Computed values

Crystal  System  Method  Remark  Segregation energy from the ninth atomic layer to the sixth atomic layer (negative if favourable) [eV]
clean Si(001)-2×1 treated in a periodic cell of four dimers  neutral S atom on Si's site, 1.18 nm² cell  RPBE//r²SCAN+rVV10  r2SCAN+rVV10 missed its lab check; the dopant has lost some of that site's bonds  -0.21